Calculated properties

At the r2SCAN+U level, Co3 Cs2 F8 [C2/m] shows a valence-band hole effective mass at an angle of 4° to c of 5.6 mₑ, a hole effective mass along b of 9.0 mₑ and a m<sub>h</sub>* (4° from a*) of 19 mₑ. At the r2SCAN level, La2 N4 U1 [Pbam] shows a hole effective mass along the c axis of 1.3 mₑ, a m<sub>h</sub>* along a of 1.6 mₑ and a hole effective mass along b of 4.5 mₑ. At the r2SCAN level, BaBiIO6 [P312] shows a hole effective mass in the ab plane of 3.3 mₑ and a hole effective mass along the c axis of 8.9 mₑ. According to r2SCAN+U, Co2Mn3Ti(PO4)6 [P1] has an effective hole mass along a direction tilted 11° from the normal to the a–b plane of 5.2 mₑ, an effective mass of holes in a direction inclined at 15° to [1−11] of 20 mₑ and a m<sub>h</sub>* (23° from a) of 39 mₑ. According to r2SCAN, Li3SmDy2S6 [C2/m] has an effective mass of holes along c* of 0.45 mₑ, a m<sub>h</sub>* along a of 2.3 mₑ and a hole effective mass along b of 2.3 mₑ. According to r2SCAN, Ag4 F7 Pd1 [P1] has a m<sub>h</sub>* (8° from a) of 6.5 mₑ, a valence-band hole effective mass at an angle of 18° to c of 10 mₑ and a hole effective mass m<sub>h</sub>* at 11° from the b* axis of 25 mₑ. According to r2SCAN, LiAgO2 [P42/mmc] has a hole effective mass in the ab plane of 1.7 mₑ. According to r2SCAN, Ac2 H3 Sb1 [C2/m] has a m<sub>h</sub>* (12° from a) of 0.57 mₑ, a hole effective mass along b of 0.99 mₑ and an effective hole mass along a direction tilted 12° from the normal to the a–b plane of 1.1 mₑ.